Calculations on Sb2SnTe4 (R-3m, #166) (uniaxial [1-100] strain of -0.5%) with rVV10 yield a lowest optical phonon at the zone centre (negative if imaginary) of 32.88 cm⁻¹. Calculations on Al3GaIn2N6 (P3m1, #156) with r2SCAN meta-GGA yield a lowest optical phonon at the zone centre (negative if imaginary) of 60.16 cm⁻¹, a mean lattice thermal conductivity at 300 K of 69.91 W/(m K), a lattice thermal conductivity across the c axis at 300 K of 91.52 W/(m K) and a mean lattice thermal conductivity at 300 K with a single isotope of each element of 72.61 W/(m K).